- antiperovskite Sc3InN (Pm-3m), +1.5% uniaxial strain along [001]: MACE-MPA-0 (machine-learned potential) E_strain 1.788 meV atom⁻¹, longitudinal stress in uniaxial tension (+) or compression (−) 2.119 GPa
- CoPd2Ni6 (C2/m, No. 12): PBEsol+DMFT largest screened d-shell local moment in the paramagnetic phase 1.618 μB, largest instantaneous d-shell magnetic moment 1.881 μB, m*/m_band 3.147